DFT results

Calculations on neutral antisite P on the Ni sublattice (P_Ni) in La₂Ir₃NiP₄ (space group P-4m2, no. 115) (pure-element reservoirs, 40-atom supercell) with vdW-DF-C09 (remark: doubtful: it includes the strain energy of another functional's geometry) yield an E_f of 0.49 eV.

Calculations on La₄Sn₂O(100) (space group I4/mmm, no. 139) (film thickness 12.1 Å) with LDA yield a work function of 2.94 eV.

Calculations on a (10-10) film of CaAg2In (about 8 Å thick (on the ordered crystal's own axes), with Zn for the outermost Ag) with PBEsol yield an avg. NN distance rNN of 2.810 Å, a vertical distance between the top and bottom atoms of 6.435 Å and a shortest interatomic distance between a substituted site and the remainder of the film of 2.733 Å.

Calculations on CaVB₄ (space group P6/mmm, no. 191) with BEEF-vdW yield a density of states N(E) averaged over approximately EF ± 0.2 eV of 0.394 states/eV per atom.